First-principles data

Compound	Theory	Remark	Result
isolated Bi(ads) at step B (triangular microfacet) of Cu(111)	RPBE	the same calculation in r2SCAN+rVV10 missed its lab check on barriers	energy barrier for adatom hops across the upper terrace 0.027 eV; diffusion barrier for hopping along the lower step edge 0.285 eV; step-descent barrier by hopping, from the upper step edge 0.562 eV; EES (hopping), descent saddle relative to terrace saddle 0.490 eV; descent saddle-point energy for the exchange mechanism, relative to the upper-edge adsorption site 0.047 eV; ES barrier for descent by exchange, E_saddle(step) − E_saddle(terrace) -0.024 eV
single Zn adatom at a close-packed step of fcc Co(100)	RPBE	the same calculation in r2SCAN+rVV10 missed its lab check on barriers	energy barrier for adatom hops across the upper terrace 0.271 eV; diffusion barrier for hopping along the lower step edge 0.231 eV; step-descent barrier by hopping, from the upper step edge 0.338 eV; EES (hopping), descent saddle relative to terrace saddle 0.115 eV; descent saddle-point energy for the exchange mechanism, relative to the upper-edge adsorption site 0.886 eV; ES barrier for descent by exchange, E_saddle(step) − E_saddle(terrace) 0.663 eV
a single Cr adatom at a B step (with a triangular microfacet) of Al(111)	r2SCAN+rVV10	this method missed its lab check on barriers; the adatom is metastable, as it's lower once it enters or rearranges the surface; it may sink or react before it hops	energy barrier for adatom hops across the upper terrace 0.036 eV; diffusion barrier for hopping along the lower step edge 0.434 eV; step-descent barrier by hopping, from the upper step edge 0.348 eV; EES (hopping), descent saddle relative to terrace saddle 0.322 eV; descent saddle-point energy for the exchange mechanism, relative to the upper-edge adsorption site 0.024 eV; ES barrier for descent by exchange, E_saddle(step) − E_saddle(terrace) -0.003 eV
single Cu adatom at a type-A step edge (square microfacet) of Os(0001)	RPBE	the same calculation in r2SCAN+rVV10 missed its lab check on barriers	energy barrier for adatom hops across the upper terrace 0.128 eV; diffusion barrier for hopping along the lower step edge 0.559 eV; step-descent barrier by hopping, from the upper step edge 0.186 eV; EES (hopping), descent saddle relative to terrace saddle -0.013 eV